{"compound": "Ge2N2O", "space_group": "Cm", "system": "Ag-for-Ge substitution, sublattice concentration 1/12", "method": "PBEsol", "remark": "doubtful: it relaxed to a cell whose proportions differ from the given one's by over 8%", "net spin moment of the cell [μB]": 1, "largest spin moment on one atom [μB]": 0.292}
{"compound": "In3Al2PSb4", "space_group": "R3m", "system": "Sn-for-Sb substitution (site 2 of 4), sublattice concentration 1/16", "method": "HSE06", "remark": "doubtful", "net spin moment of the cell [μB]": 0.000, "largest spin moment on one atom [μB]": 0.000}
{"compound": "HfVF6", "space_group": "Fm-3m", "system": "neutral F vacancy, 32-atom simulation cell", "method": "PBEsol+U", "net spin moment of the cell [μB]": 13, "largest spin moment on one atom [μB]": 2.524}
{"compound": "zircon-type ScVO4", "space_group": "I41/amd", "system": "Ti-for-vanadium substitution, sublattice concentration 1/8", "method": "PBEsol", "net spin moment of the cell [μB]": 0.930, "largest spin moment on one atom [μB]": 0.109}